Ba3 Pb2 Sn2 Zn2 (Cm)
functional: DFT-PBEsol
density of electronic states g(E) within roughly 0.2 eV on either side of the Fermi level: 0.285 states/eV per atom

AuCu3-type YSn3 (Pm-3m)
functional: HSE12s
density of electronic states g(E) within roughly 0.2 eV on either side of the Fermi level: 0.420 states/eV per atom
average Fermi velocity: 7.923 10⁵ m/s

C4 Hf1 Nb2 W1 (R3m)
functional: DFT-HSE06
density of electronic states g(E) within roughly 0.2 eV on either side of the Fermi level: 0.250 states/eV per atom

Al4 Ni1 Rh3 (P4/mmm)
functional: DFT-PBEsol
density of electronic states g(E) within roughly 0.2 eV on either side of the Fermi level: 0.399 states/eV per atom
Voigt–Reuss–Hill shear modulus: 89.55 GPa
Hill-averaged Young's modulus: 234.1 GPa
elastic tensor component C<sub>11</sub>: 299.0 GPa
elastic tensor component C<sub>12</sub>: 136.5 GPa
elastic tensor component C<sub>13</sub>: 172.3 GPa